First-principles data

SiC (space group P63mc), wurtzite structure, in tension along [2-1-10], other stresses relaxed by HSE06 on r2SCAN geometries (remark: the same calculation in r2SCAN missed its lab check) -> tensile σ_ideal (estimated at r2SCAN ε_peak) 64.5 GPa
YAl3N4 (space group Cm), O_i, ordered alloy by HSE -> shortest O–Al separation, defect charge +2 1.74 Å
Mo3Si (space group Pm-3n), interstitial B, another low site, B next to 5 Mo and 2 Si, 1.51 Å from the nearest ideal Mo site by RPBE on rescaled r2SCAN geometries (remark: not checked against measurements) -> energy relative to the most stable r2SCAN site (B with 1 Si and 4 Mo neighbors) excluding zero-point energy 0.08 eV
α-quartz SiO2(10-10) surface with 7.6 vicinal Si-OH groups per nm², etch step (*O)SiF3 + HF(g) + NH3(g) → *OH + NH3(g) + SiF4(g) (HF breaking the last Si-O back bond, with NH3 as the proton's relay; once the site has reacted with 2 HF), 1.31 nm² surface cell by HSE06-D3(BJ)//r2SCAN+rVV10 with a ωB97M-V cluster correction (remark: not checked against measurements) -> overall reaction energy (isolated reactants to isolated products) -0.04 eV, reaction energy before product desorption (relative to isolated reactants) -1.04 eV